DFT results

compound & symmetry & case & theory & remark & result \\
\hline
ordered Mo5Ge1.5Si1.5 & Fmm2 & -0.8% uniaxial strain along [100] & MACE-MPA-0 (machine-learned potential) & - & energy relative to the unstrained cell 0.777 meV/atom; uniaxial stress, positive in tension -2.170 GPa \\
CSeSnZn & I2_12_12_1 & -1.5% uniaxial strain along [010] & PBE & - & energy relative to the unstrained cell 0.970 meV/atom; uniaxial stress, positive in tension -0.963 GPa \\
tetradymite-type Sb2SeTe2 & R-3m & +3% uniaxial strain along [11-20], other dimensions held & PET-MAD-S 1.6+D3(BJ) (machine-learned potential) & - & energy relative to the unstrained cell 5.778 meV/atom; uniaxial stress, positive in tension 1.906 GPa \\
BiBr6V & - & two-dimensional crystal, +2% uniaxial strain along a shortest lattice vector & SevenNet-l3i5 (machine-learned potential) & - & energy relative to the unstrained cell 0.659 meV/atom; uniaxial stress, positive in tension 0.199 N/m \\
Bi3SeTe2 & P3m1 & -0.8% biaxial strain in the (0001) plane & GFN1-xTB (tight binding) & - & energy relative to the unstrained cell 0.675 meV/atom; mean in-plane stress, positive in tension -0.445 GPa \\
EuGa2S2Se2 & Pm & +3% biaxial strain in the (001) plane & PET-OMat-S (machine-learned potential) & - & energy relative to the unstrained cell 7.803 meV/atom; mean in-plane stress, positive in tension 1.549 GPa \\
Pt4Ni2Ge3 & Amm2 & -1% uniaxial strain along [001] & PET-OMat-S (machine-learned potential) & - & energy relative to the unstrained cell 0.392 meV/atom; uniaxial stress, positive in tension -0.799 GPa \\
W3MoC4 & Amm2 & +2.25% uniaxial strain along [100], other dimensions held & MACE-MPA-0 (machine-learned potential) & - & energy relative to the unstrained cell 11.59 meV/atom; uniaxial stress, positive in tension 15.68 GPa \\
CaFe2O4 & Cmcm & -2% uniaxial strain along [001] & rigid-ion Morse (force field) & doubtful: it relaxed to a cell whose proportions differ from the given one's by over 8% & energy relative to the unstrained cell 3.252 meV/atom; uniaxial stress, positive in tension -5.118 GPa \\
PtNiGeSi & Pmn21 & +2.25% shear strain between [100] and [010] & r2SCAN & doubtful: it includes the strain energy of another functional's geometry & energy relative to the unstrained cell 1.874 meV/atom \\
SiGe & P63mc & -3% biaxial strain in the (0001) plane & GFN1-xTB (tight binding) & - & energy relative to the unstrained cell 23.19 meV/atom; mean in-plane stress, positive in tension -5.579 GPa \\
Co3FeMnNi3 & P4mm & +0.75% biaxial strain in the (001) plane & MEAM (force field) & - & energy relative to the unstrained cell 0.977 meV/atom; mean in-plane stress, positive in tension 1.830 GPa \\